Task: estimate the r²SCAN with spin–orbit coupling result for holes in the valence band of zinc-blende SeZn.
Answer: Seebeck coefficient at room temperature and a carrier concentration of 1e+18 cm⁻³ 499 μV/K, Seebeck coefficient at room temperature and a carrier concentration of 1e+19 cm⁻³ 304 μV/K, Seebeck coefficient at room temperature and a carrier concentration of 1e+20 cm⁻³ 132 μV/K and Seebeck coefficient at room temperature and a carrier concentration of 1e+21 cm⁻³ 46 μV/K

Task: estimate the HSE06 with spin–orbit coupling result for electrons in AgAuGa2Te4 in I-4.
Answer: Seebeck coefficient at room temperature and a carrier concentration of 1e+18 cm⁻³ -153 μV/K and Seebeck coefficient at room temperature and a carrier concentration of 1e+19 cm⁻³ -49 μV/K

Q: What does HSE06 with spin–orbit coupling give for electrons in Be(OH)2 in P212121?
A: The Seebeck coefficient at room temperature and a carrier concentration of 1e+18 cm⁻³ is -413 μV/K, the Seebeck coefficient at room temperature and a carrier concentration of 1e+19 cm⁻³ is -221 μV/K and the Seebeck coefficient at room temperature and a carrier concentration of 1e+20 cm⁻³ is -73 μV/K.

Task: estimate the r²SCAN with spin–orbit coupling result for holes in the valence band of Bi2O2Se3Sr2 in C2/m, #12 (remark: The undoped crystal's own electrons and holes change the coefficient by 10 μV/K or more up to 10¹⁸ per cm³ at 900 K, and the second set's often at heavier doping and lower temperature too. Those values hang on the gap, and on giving electrons and holes the same relaxation time. r2SCAN usually makes a gap too narrow. HSE06 gives these bands a gap of 1.25 eV).
Answer: Seebeck coefficient at room temperature and a carrier concentration of 1e+18 cm⁻³ 422 μV/K, Seebeck coefficient at room temperature and a carrier concentration of 1e+19 cm⁻³ 235 μV/K, Seebeck coefficient at room temperature and a carrier concentration of 1e+20 cm⁻³ 110 μV/K and Seebeck coefficient at room temperature and a carrier concentration of 1e+21 cm⁻³ 36 μV/K

Task: estimate the r²SCAN with spin–orbit coupling result for electrons in LaAgF4 in P4/mmm.
Answer: Seebeck coefficient at room temperature and a carrier concentration of 1e+18 cm⁻³ -422 μV/K, Seebeck coefficient at room temperature and a carrier concentration of 1e+19 cm⁻³ -230 μV/K and Seebeck coefficient at room temperature and a carrier concentration of 1e+20 cm⁻³ -78 μV/K

Task: estimate the r²SCAN with spin–orbit coupling result for holes in the valence band of EuGe2-type CaSi2 (remark: The undoped crystal's own electrons and holes change the coefficient by 10 μV/K or more up to 10²¹ per cm³ at 300 K, up to 10²¹ at 600 K and up to 10²¹ at 900 K, and the second set's often at heavier doping and lower temperature too. Those values, of which some even have their sign reversed, hang on the overlap, and on giving electrons and holes the same relaxation time. r2SCAN can close a real gap).
Answer: Seebeck coefficient at room temperature and a carrier concentration of 1e+18 cm⁻³ -11 μV/K, Seebeck coefficient at room temperature and a carrier concentration of 1e+19 cm⁻³ -11 μV/K, Seebeck coefficient at room temperature and a carrier concentration of 1e+20 cm⁻³ -11 μV/K and Seebeck coefficient at room temperature and a carrier concentration of 1e+21 cm⁻³ -9 μV/K

Q: What does HSE06 with spin–orbit coupling give for holes in the valence band of HKO in P21/c, #14?
A: The Seebeck coefficient at room temperature and a carrier concentration of 1e+18 cm⁻³ is 674 μV/K, the Seebeck coefficient at room temperature and a carrier concentration of 1e+19 cm⁻³ is 476 μV/K, the Seebeck coefficient at room temperature and a carrier concentration of 1e+20 cm⁻³ is 278 μV/K and the Seebeck coefficient at room temperature and a carrier concentration of 1e+21 cm⁻³ is 91 μV/K.

Task: estimate the r²SCAN with spin–orbit coupling result for conduction electrons in Cu2Se2SnTe2Zn in Fmm2, #42 (remark: The undoped crystal's own electrons and holes change the coefficient by 10 μV/K or more up to 10²⁰ per cm³ at 300 K, up to 10²⁰ at 600 K and up to 10²⁰ at 900 K, and the second set's often at heavier doping and lower temperature too. Those values, of which some even have their sign reversed, hang on the overlap, and on giving electrons and holes the same relaxation time. r2SCAN can close a real gap. HSE06 gives these bands a gap of 0.19 eV).
Answer: Seebeck coefficient at room temperature and a carrier concentration of 1e+18 cm⁻³ 16 μV/K, Seebeck coefficient at room temperature and a carrier concentration of 1e+19 cm⁻³ 12 μV/K, Seebeck coefficient at room temperature and a carrier concentration of 1e+20 cm⁻³ -30 μV/K and Seebeck coefficient at room temperature and a carrier concentration of 1e+21 cm⁻³ -22 μV/K